Calculated properties

formula; symmetry; system; functional; remark; result
orthorhombic KCrF3; Fmmm; -; r²SCAN+U; -; conduction-band-edge exchange splitting ΔEex 0.00 eV
AlVMo2O6; R32; -; DFT-r2SCAN; -; V/N 10.1 Å3/atom
tetragonal LaCuBr4; I41/amd; ISPIN = 1; r²SCAN+rVV10; -; V/N 31.5 Å3/atom
orthorhombic PrPdSn; Pnma; -; DFT-r2SCAN; 4f moments left out; magnetic moment per atom 0.00 μ_B/atom